Crystal; Space group; Case; Theory; Remark; Result
rutile tin(IV) oxide; #136; substitutional Sb impurity at the Sn site, charge +1, no free-carrier scattering, 1e20 defects/cm³; r2SCAN + T-matrix and Boltzmann transport; this method missed its lab check on dopants that give free carriers; "⟨τ_ph-def⁻¹⟩ at 1.5 THz (mass difference only) 0.00058 ns⁻¹; ⟨τ_ph-def⁻¹⟩ at 2 THz (mass difference only) 0.0022 ns⁻¹; ⟨τ_ph-def⁻¹⟩ at 3 THz (mass difference only) 0.023 ns⁻¹; ⟨τ_ph-def⁻¹⟩ at 4 THz (mass difference only) 0.095 ns⁻¹; ⟨τ_ph-def⁻¹⟩ at 6 THz (mass difference only) 0.097 ns⁻¹; ⟨τ_ph-def⁻¹⟩ at 8 THz (mass difference only) 0.059 ns⁻¹"
wurtzite zinc monoxide; -; substitutional N impurity at the O site, charge -1, no free-carrier scattering, 1e20 defects/cm³; r2SCAN + T-matrix and Boltzmann transport; "this method missed its lab check on dopants that give free carriers; the longest shear waves are probably too slow"; "⟨τ_ph-def⁻¹⟩ at 0.5 THz (mass difference only) 1.1e-05 ns⁻¹; ⟨τ_ph-def⁻¹⟩ at 1 THz (mass difference only) 0.00016 ns⁻¹"
zinc-blende aluminum monophosphide; #216; substitutional As impurity at the Al site, charge +2, no free-carrier scattering, 1e20 defects/cm³; r2SCAN + T-matrix and Boltzmann transport; this method missed its lab check on dopants that give free carriers; "⟨τ_ph-def⁻¹⟩ at 1 THz (mass difference only) 0.12 ns⁻¹; ⟨τ_ph-def⁻¹⟩ at 1.5 THz (mass difference only) 0.77 ns⁻¹; ⟨τ_ph-def⁻¹⟩ at 2 THz (mass difference only) 3.7 ns⁻¹; ⟨τ_ph-def⁻¹⟩ at 3 THz (mass difference only) 78 ns⁻¹; ⟨τ_ph-def⁻¹⟩ at 4 THz (mass difference only) 72 ns⁻¹; ⟨τ_ph-def⁻¹⟩ at 6 THz (mass difference only) 40 ns⁻¹"
zinc-blende carborundum; -; substitutional Bi impurity at the Si site, charge +1, no free-carrier scattering, 1e20 defects/cm³; PBEsol (partly with r2SCAN force constants) + T-matrix and Boltzmann transport; "the same calculation in r2SCAN missed its lab check on dopants that give free carriers; from a small supercell, whose images affect the defect strongly"; "⟨τ_ph-def⁻¹⟩ at 2 THz (mass difference only) 5.7 ns⁻¹; ⟨τ_ph-def⁻¹⟩ at 3 THz (mass difference only) 110 ns⁻¹; ⟨τ_ph-def⁻¹⟩ at 4 THz (mass difference only) 800 ns⁻¹; ⟨τ_ph-def⁻¹⟩ at 6 THz (mass difference only) 100 ns⁻¹; ⟨τ_ph-def⁻¹⟩ at 8 THz (mass difference only) 63 ns⁻¹; ⟨τ_ph-def⁻¹⟩ at 12 THz (mass difference only) 69 ns⁻¹"